* Co2Ni (Pnma, No. 62): r²SCAN energy of formation 0.0 eV/atom
* MoTe2 (R-3m), temperature: 600, bands: hse06, carriers: electrons, doping: 19: AMSET without the carriers' screening of phonons (r²SCAN's bands fitted to HSE06's, with spin-orbit coupling) Seebeck coefficient with 10¹⁹ electrons per cm³ at 600 K by AMSET -490 μV/K, peak power factor with electrons at 600 K by AMSET 87.2 μW/(cm K²), peak power factor with electrons at 600 K by AMSET along the best axis 92.9 μW/(cm K²), ratio of the best axis's peak power factor with electrons at 600 K by AMSET to the worst axis's at that doping 1.2, peak figure of merit with electrons at 600 K for an assumed lattice 2.51
* In5AsSe9 (P63cm): r²SCAN+rVV10 density 5.92 g/cm³, cohesive energy 3.30 eV/atom
* PbBiMnO4 (P21/c): r²SCAN+U largest atomic moment 3.36 μB, magnetisation 0.00 T, lead of parallel spins over the best other order -32.5 meV per magnetic atom